rev-vdW-DF2 run on reaction Mo(acac)2* + O* → Mo(acac)* + CH3C(O)2CHC(CH3)O* on Mo(110), acac: acetylacetonate (remark: the saddle has no imaginary mode on a rigid slab; the saddle is only one stage's, and another may be higher; DFT didn't follow the whole path) finished: Mo–O distance in the transition state, breaking bond = 2.66 angstrom, length of the forming C-O bond in the transition state = 1.47 angstrom, net adsorbate charge at the transition state from Bader analysis = -3.17 e, ΔZPE‡ (forward) = 0.10 eV